Calculations on chalcopyrite CdSiP₂ with HSEsol yield a mean atomic volume of 20.8 Å³/atom.

Calculations on cubic GaMo₄S₈ with r²SCAN yield a calculated density of 5.03 g/cm3, an energy relative to competing phases of -12 meV/atom and an E_coh of 4.70 eV atom⁻¹.

With r2SCAN+U, we obtain for FeO₂ in I4₁/amd a calculated E_g^dir of 1.01 eV.

Calculations on Ba₃Sc₄O₉ in R3̄ with r²SCAN yield a magnetic moment of 0.00 μB/atom.

Calculations on Sr₂VMoO₆ in I4/m with r2SCAN+U yield a maximum local moment m_max of 0.97 μ_B, a magnetic polarization J of 0.00 T and a lowest energy among non-FM spin configurations, referenced to FM of -61 meV per magnetic atom.

With r2SCAN+U, we obtain for TiTc₂O₆ in P3̄1m a mean atomic volume of 10.5 Å³/atom.

Calculations on EuAg5 in P6/mmm with r²SCAN yield a calculated density of 9.02 g/cm3, an energy relative to competing phases of -8 meV/atom, an E_coh of 2.92 eV atom⁻¹ and a density of states at the Fermi energy of 0.47 per eV per atom.

With GGA-PBE, we obtain for Cs₃AuTe in R3̄ an E_f of -0.69 eV atom⁻¹.

Calculations on BeCO₃ in C222₁ with r²SCAN yield a calculated density of 2.42 g/cm3 and an E_coh of 5.94 eV atom⁻¹.

With GGA-PBE, we obtain for GdPb₃ in Pm3̄m a calculated density of 10.91 g/cm3, an energy relative to competing phases of -24 meV/atom, an E_coh of 3.47 eV atom⁻¹ and a density of states at the Fermi energy of 0.92 per eV per atom.

With r²SCAN, we obtain for ScPt₆Be₃ in P6₃mc a calculated density of 15.00 g/cm3, an E_coh of 5.61 eV atom⁻¹ and a density of states at the Fermi energy of 0.433 per eV per atom.

With r²SCAN, we obtain for YPaPt₂ in Pmmn a mean atomic volume of 22.3 Å³/atom.

With LDA, we obtain for YRhGe in Pnma (compare: elements) a DFT-LDA bandgap E_g of 0.00 eV.

With r2SCAN+rVV10, we obtain for AgHgOBr in P2₁/c an energy relative to competing phases of 24 meV/atom.

With GGA-PBE, we obtain for VReB₂ in Amm2 a mean atomic volume of 9.5 Å³/atom.

Calculations on LiScO in P4/nmm with vdW-DF3-opt2 yield a magnetic moment of 0.00 μB/atom.